DFT results

Crystal, Symmetry, System, Functional, Remark, "Distance from the Ba atom to its nearest neighbour, Se (charge +2) [Å]", Displacement of the Ba atom from the lattice site (charge +2) [Å], "Distance from the Ba atom to its nearest neighbour, Se (charge 0) [Å]", Displacement of the Ba atom from the lattice site (charge 0) [Å]
ordered Mg0.125Zn0.875Se, F-43m, "Ba at the Mg position (Ba_Mg), an ordered alloy", HSE06, this charge state isn't settled, 2.98, 1.65, 2.92, 0.82